the aqueous equilibrium [Fe(C2H3O2)(H2O)5]⁺ ⇌ [Fe(C2H3O2)(OH)(H2O)4] + H⁺, ligand, in any protonation state: acetate by ωB97M-V/SMD//B3LYP-D4 with 12 explicit outer waters (remark: this method missed its lab check; the method's mean absolute error on like measurements is 1.6 log units; a structure keeps a stray imaginary mode) => −log Ka at 25 °C 9.1, ΔG°_rxn(25 °C) 52.2 kJ mol⁻¹
the aqueous equilibrium [La(C2H3O2)(H2O)8]²⁺ ⇌ [La(C2H3O2)(OH)(H2O)7]⁺ + H⁺, ligand, in any protonation state: acetate by ωB97M-V/C-PCM//B3LYP-D4 with no outer waters and a literature proton hydration energy (remark: the same calculation in ωB97M-V/SMD missed its lab check) => −log Ka at 25 °C 8.5
the aqueous equilibrium [Te(C4H3O6)(OH)4]⁻ ⇌ [Te(C4H2O6)(OH)4]²⁻ + H⁺, ligand, in any protonation state: L-tartrate by r2SCAN-D4/SMD//B3LYP-D4 with no outer waters and a literature proton hydration energy (remark: the same calculation in ωB97M-V/SMD missed its lab check; the method's mean absolute error on like measurements is 4.0 log units) => −log Ka at 25 °C 2.7
protolytic equilibrium [Mg(SO₄)(H₂O)₅] ⇌ [Mg(SO₄)(OH)(H₂O)₄]⁻ + H⁺ in aqueous medium, ligand, in any protonation state: sulfate by ωB97M-V/SMD//B3LYP-D4 with 12 explicit outer waters (remark: this method missed its lab check; the method's mean absolute error on like measurements is 1.6 log units) => −log Ka at 25 °C 9.9, ΔG°_rxn(25 °C) 56.4 kJ mol⁻¹